DFT results

tetragonal LaFe2Si2 (I4/mmm)
functional: GGA-PBE
ρ: 6.24 g/cm^3
formation energy ΔEcp relative to the most competing phases: -58 meV atom⁻¹
atomization energy per atom: 5.24 eV per atom
N(EF): 0.61 per eV per atom

tetragonal RuIn3 (P42/mnm)
functional: r2SCAN meta-GGA
ρ: 8.22 g/cm^3
formation energy ΔEcp relative to the most competing phases: -241 meV atom⁻¹
atomization energy per atom: 3.62 eV per atom

orthorhombic Na2GeN2 (Ibam)
functional: HSE06 hybrid DFT
magnetic moment: 0.0 Bohr magnetons per atom

cubic Ba2AgBi (Fm-3m)
functional: r2SCAN meta-GGA
cell volume per atom: 37 A^3/atom

orthorhombic Cs2TlI3 (Cmc21)
functional: GGA-PBE
ρ: 3.42 g/cm^3
formation energy ΔEcp relative to the most competing phases: 44 meV atom⁻¹
atomization energy per atom: 2.46 eV per atom

hexagonal Mn2Al (P6/mmm)
functional: GGA-PBE
cell volume per atom: 13 A^3/atom

hexagonal TiVS2 (P63/mmc)
functional: r2SCAN meta-GGA
ρ: 4.47 g/cm^3
atomization energy per atom: 5.25 eV per atom
N(EF): 0.18 per eV per atom

VCoB2 (Amm2), no spin
functional: r2SCAN meta-GGA
ΔEf: -0.5 eV per atom

triclinic Y4Zr3O12 (P-1)
functional: GGA-PBEsol
ΔEf: -3.6 eV per atom

tetragonal MnCoRuP (P4/nmm)
functional: r2SCAN meta-GGA
ΔEf: -0.3 eV per atom

hexagonal LuRh2B (P6222)
functional: r2SCAN meta-GGA
magnetic moment: 0.0 Bohr magnetons per atom

orthorhombic Ba3Ti2Tc2O11 (Cmm2)
functional: r2SCAN+U
cell volume per atom: 13 A^3/atom